Within DFT (LDA), cubic TaBiSn2O6 (space group No. 225) is found to have a calculated smallest valence-to-conduction band gap at the same k-point of 0.845 eV.

Within DFT-PBEsol, rhombohedral TiHfC (space group No. 160) (+0.5% biaxial strain parallel to (10-10)) is found to have an average volume per atom of 14.5 Å3/atom.

monoclinic TaPb2LaO6 (space group No. 12) (-1.2% biaxial strain parallel to (001)) was studied in DFT (r2SCAN), where its average volume per atom equals 15.4 Å3/atom.

An atomically thin sheet of MoTe2 (ε_biax = -1.2% in plane) was studied in PET-OMat-S (machine-learned potential), where its softest optical mode frequency at q = 0 (negative if unstable) equals 114.9 1/cm.

rhombohedral GaV3Ta3Ge (space group No. 146) was studied in DFT-PBEsol, where its a equals 7.022 Å, its c lattice constant equals 8.453 Å, its density equals 11.56 g/cm³, its average nearest-neighbor distance ⟨dNN⟩ equals 2.529 Å, its minimum first-shell coordination distance d_min of V equals 2.459 Å and its maximum distance from V to its first-shell neighbors equals 3.160 Å.

monoclinic Al3InSbAs3 (space group No. 8) was studied in DFT-PBEsol, where its formation energy per atom equals -0.29 eV per atom.

Within PBE+D3, rhombohedral AlB3N4 (space group No. 160) is found to have an orientationally averaged effective hole mass (harmonic average) of 0.916 mₑ.

Within AM05, rhombohedral Au3PS3 (space group No. 161) is found to have an orientationally averaged effective hole mass (harmonic average) of 1.157 mₑ.

monoclinic HfSn2GeP4 (space group No. 8) was studied in DFT (r2SCAN), where its average volume per atom equals 26.3 Å3/atom.

rutile TiO2 (+4.5% [100]/[001] shear strain) was studied in DFT-PBEsol, where its strain energy per atom equals 7.804 meV atom⁻¹ and its τ equals 5.356 GPa.

In2GaPAs2 (space group Cm) was studied in DFT-PBEsol, where its average volume per atom equals 25.3 Å3/atom.

Sn5C4Ge (space group R3m) (at 15 GPa) was studied in MACE-MPA-0 (machine-learned potential), where its average volume per atom equals 16.6 Å3/atom.